DFT results

clean W(110) compared with amorphous SiO₂ with an OH density of 4.1 nm⁻², initial uptake of (cyclopentadienyl)tris(dimethylamido)hafnium after the inhibitor trimethoxy(propyl)silane (100 Pa; a layer with a one-molecule gap in each cell wherever it stays), precursor at 10 Pa by transition-state theory on optB88-vdW//r²SCAN+rVV10 (no better than guessing on published processes) (remark: r2SCAN+rVV10 missed its lab check on sticking probabilities; first steps on ideal surfaces, not a film's selectivity; one patch of a glass that a learned potential made; the slab has a lower form; this approach missed its lab check on selectivity) -> base-10 logarithm of the uptake rate on W(110) relative to SiO₂ at 150 °C 0.0